{"formula": "Ni8Li", "sg": "I4/mmm, tetragonal", "xc": "PBEsol+SOC", "near-Fermi-level density of states (DOS, window half-width ≈ 0.2 eV) [states/eV per atom]": 1.569, "maximum spin magnetic moment on a single atom [μ_B]": 0.565, "maximum absolute m_orb over all atomic sites [μ_B]": 0.047}
{"formula": "HfRh5", "sg": "Cmmm, orthorhombic", "case": "biaxial ε_∥ = -1.5%, (100) plane", "xc": "PBEsol", "near-Fermi-level density of states (DOS, window half-width ≈ 0.2 eV) [states/eV per atom]": 1.144, "elastic strain energy [meV/atom]": 8.385, "⟨σ_∥⟩ (tension positive) [GPa]": -6.078}
{"formula": "TaW3Cu2", "sg": "Cmmm, orthorhombic", "case": "uniaxial strain ε = +3% along [010]", "xc": "MVS", "near-Fermi-level density of states (DOS, window half-width ≈ 0.2 eV) [states/eV per atom]": 0.708}
{"formula": "TaNbC2", "sg": "P-3m1, trigonal", "case": "under 16 GPa", "xc": "rSCAN", "remark": "doubtful", "near-Fermi-level density of states (DOS, window half-width ≈ 0.2 eV) [states/eV per atom]": 0.438}